DFT results

Formula, Symmetry, Case, Theory, Remark, Result
TiGeN2O (010) surface, No. 9, film 9.0 angstroms in thickness, AM05, -, ionization energy 4.97 eV
Pd9VNb2, No. 123, "neutral interstitial B, 24-site supercell", DFT-PBEsol, -, density of electronic states g(E) within roughly 0.4 eV on either side of the Fermi level 0.987 states/eV per atom; spin polarization near the Fermi level 26.53 %; cell spin magnetic moment 5.517 μ_B; maximum atom-resolved spin moment 1.462 μ_B
Rb2NaNiF6, Fm-3m, "(110) surface, 5.9 Å film", DFT-HSE06, -, maximum atom-resolved spin moment 0.886 μ_B
H3CuZnO3Cl, P21/m, "neutral O vacancy (site 1 of 2), 36-atom cell", DFT-HSE06, -, calculated ε(lowest unoccupied) − ε(highest occupied) 2.275 eV; cell spin magnetic moment 2 μ_B; maximum atom-resolved spin moment 0.761 μ_B
Cu8Pt, No. 139, "neutral Cu vacancy (next to 10 Cu and 2 Pt), 27-site supercell", DFT-r2SCAN, -, average nearest-neighbor outward relaxation at the defect site -0.020 angstrom; largest displacement of a host atom 0.050 angstrom
ZrNbGa, I4/mmm, "Cd substituting for Ga, 1 in 10", DFT-PBEsol, -, density of electronic states g(E) within roughly 0.4 eV on either side of the Fermi level 0.794 states/eV per atom
Hf2Zn2Ga, P4/mbm, -, DFT-r2SCAN, -, density of electronic states g(E) within roughly 0.2 eV on either side of the Fermi level 0.407 states/eV per atom
PbSn5Se8, No. 12, -, DFT (LDA), -, calculated band gap 0.00 eV
Zr3MoC2N2, Cm, "(010) surface, 4.8 Å film", DFT-PBEsol, -, workfunction 3.36 eV
Al12Ru, No. 204, "neutral Ru-on-Al antisite, 26-atom simulation cell, Al-rich chemical potentials", PET-OMAD-S (machine-learned potential), -, energy of formation 0.47 eV
Zr3TiCo4Ge4, Pm, -, PET-OMat-S (machine-learned potential), -, enthalpy of formation -0.69 eV atom⁻¹
Hg4Cd3STe6, No. 1, -, HSEsol, -, calculated largest E_g near the Fermi energy 0.556 eV; calculated ε(lowest unoccupied) − ε(highest occupied) 0.556 eV
InAg3Mg2, No. 164, -, DFT-r2SCAN, -, enthalpy of formation -0.18 eV atom⁻¹
NaLiPo, P4/nmm, "Cd substituting for Li, 1 in 8", PET-MAD-S 1.6 (machine-learned potential), -, energy of substitution 1.47 eV
Ba2Cu3O5, C2/m, "Li substituting for Cu (4-fold site), 1 in 15", r2SCAN+rVV10, doubtful: it includes the strain energy of another functional's geometry, energy of substitution -1.18 eV
WHf3O8, No. 3, "neutral O vacancy (site 1 of 4), 24-site supercell, all Δμ = 0 relative to the elemental phases", DFT-r2SCAN, -, energy of formation 5.57 eV
ordered W0.75Mo1.25N, No. 25, "neutral W vacancy (site 1 of 3), 24-site supercell", DFT-PBEsol, -, density of electronic states g(E) within roughly 0.4 eV on either side of the Fermi level 0.538 states/eV per atom
As2O3, -, "neutral O vacancy (site 2 of 3) in a sheet, 20-atom cell", BLYP, -, conduction band minimum below the vacuum level 2.31 eV
Hf4C3S, No. 166, "neutral Hf vacancy (3-fold site), 32-site supercell", DFT-HSE06, -, density of electronic states g(E) within roughly 0.4 eV on either side of the Fermi level 0.105 states/eV per atom
AlCo2Ir (110) surface, No. 123, film 9.2 angstroms in thickness, r2SCAN+rVV10, -, calculated band gap 0.00 eV
Zn2Pd3Pt2, -, "(100) thin film, thickness ≈ 13 Å, indices referred to the ordered cell, Au substituted for the outermost Pd", DFT-HSE06, -, calculated band gap 0.00 eV
Rh3Cr (11-20) surface, No. 187, film 8.0 angstroms in thickness, DFT-HSE06, -, density of electronic states g(E) within roughly 0.2 eV on either side of the Fermi level 0.679 states/eV per atom
Ni3CuRu2W2, No. 69, -, DFT-r2SCAN, -, theoretical density 13.28 g/cc; average nearest-neighbor distance ⟨d_NN⟩ 2.564 angstrom; cell length a 7.168 angstrom; unit-cell parameter b 7.334 angstrom; unit cell dimension c 7.703 angstrom; average bond length from Ni to its 12 closest atoms 2.618 angstrom
H6SeSBr2, No. 160, -, PET-MAD-S 1.6+D3(BJ) (machine-learned potential), doubtful: it relaxed to a cell whose proportions differ from the given one's by over 8%, enthalpy of formation -0.23 eV atom⁻¹